Simulation summary

Compound; Case; Theory; Remark; Atoms-in-molecules (AIM) Bader charge of Ga [e]; Summed ligand Bader charge [e]; Ga atom outward displacement [angstrom]; Length of the shortest bond between Ga and a surface atom [angstrom]; Nb(Ga–surface), remaining
GaF₃(011̄2) surface at a six-coordinate site; top Ga atom (originally bonded to 6 F) carrying 2 HCOO (the surface has 2 F fewer), 2.01 nm² cell; r2SCAN+rVV10; a state may be metastable; 2.19; -1.22; -0.06; 1.86; 4